First-principles data

Compound; Space group; Case; Method; Atomic volume [Å³ per atom]
BaSr2RuSb2O6; P3m1; +1% biaxial strain in the (0001) plane; r2SCAN; 16.2
ordered Ga0.2Al0.8P; I-4m2; -; HSE06; 20.4
YAl; Cmcm; -; PBEsol; 23.8
ScAl2BN4; P2/m; -; PBEsol; 8.7
Nb6MoOs; Pmmm; -; MACE-MPA-0 (machine-learned potential); 17.3
ordered CdS0.6Te0.4; Imm2; (010)-plane biaxial strain: +0.75%; PBEsol; 28.4
VHfCN; R3m; -1.5% uniaxial strain along [1-100]; PET-MAD-S 1.6 (machine-learned potential); 10.3
In6PAs5; C222; +2% biaxial strain in the (100) plane; r2SCAN; 28.5